{"compound": "C15 ThRu2", "method": "r2SCAN meta-GGA", "mean Ru spin moment together with the spin it induces in its surroundings [μ_B]": 0.25}
{"compound": "Nb4FeNi", "space_group": "P4/mcc", "method": "r2SCAN meta-GGA", "mean Fe spin moment together with the spin it induces in its surroundings [μ_B]": 0.95}
{"compound": "Zr2MnFe", "space_group": "Fm-3m", "method": "r2SCAN meta-GGA", "mean Mn spin moment together with the spin it induces in its surroundings [μ_B]": 2.76, "mean Fe spin moment together with the spin it induces in its surroundings [μ_B]": 2.15}
{"compound": "Ti6NiCu", "space_group": "I4/mmm", "method": "r2SCAN meta-GGA", "mean Ni spin moment together with the spin it induces in its surroundings [μ_B]": 1.12}
{"compound": "ScTiFe2", "space_group": "P4/mmm", "method": "r2SCAN meta-GGA", "mean Fe spin moment together with the spin it induces in its surroundings [μ_B]": 1.22}
{"compound": "Zr2Co2Si", "space_group": "Cmmm", "method": "r2SCAN meta-GGA", "mean Co spin moment together with the spin it induces in its surroundings [μ_B]": 0.56}
{"compound": "CoZr2S4", "space_group": "Cm", "method": "r2SCAN meta-GGA", "mean Co spin moment together with the spin it induces in its surroundings [μ_B]": 1.31}
{"compound": "Zr2Co2Al", "space_group": "P4/mbm", "method": "r2SCAN meta-GGA", "mean Co spin moment together with the spin it induces in its surroundings [μ_B]": 0.92}
{"compound": "Hf2Co2Al", "space_group": "Immm", "method": "r2SCAN meta-GGA", "remark": "The state that began with all its spins parallel has lost its moments, and lies 2.8 meV per spin above this order in r2SCAN, which is far less than parallel spins do in the model. So its spins don't follow the model, and none of these values can be relied on", "mean Co spin moment together with the spin it induces in its surroundings [μ_B]": 0.23}
{"compound": "SrLa12Co6", "space_group": "Im-3", "method": "r2SCAN meta-GGA", "mean Co spin moment together with the spin it induces in its surroundings [μ_B]": 0.43}
{"compound": "NbVC2", "space_group": "R-3m", "method": "r2SCAN meta-GGA", "mean V spin moment together with the spin it induces in its surroundings [μ_B]": 0.35}
{"compound": "Sr2GaTiS5", "space_group": "Cmc2_1", "method": "r2SCAN meta-GGA", "mean Ti spin moment together with the spin it induces in its surroundings [μ_B]": 1}
{"compound": "Y2Mg2Co", "space_group": "C2/c", "method": "r2SCAN meta-GGA", "mean Co spin moment together with the spin it induces in its surroundings [μ_B]": 1.19}
{"compound": "Ti2VAuN", "space_group": "P4/mmm", "method": "r2SCAN meta-GGA", "remark": "With all its spins parallel, the crystal lies 97 meV per spin above this order in r2SCAN, which is far more than in the model. So its spins don't follow the model, and none of these values can be relied on", "mean V spin moment together with the spin it induces in its surroundings [μ_B]": 3.14}
{"compound": "V12Cr", "space_group": "R-3m", "method": "r2SCAN meta-GGA", "mean Cr spin moment together with the spin it induces in its surroundings [μ_B]": 0.29}
{"compound": "Ca4Ni2RuC5", "space_group": "C2/m", "method": "r2SCAN meta-GGA", "mean Ni spin moment together with the spin it induces in its surroundings [μ_B]": 0.06, "mean Ru spin moment together with the spin it induces in its surroundings [μ_B]": 0.20}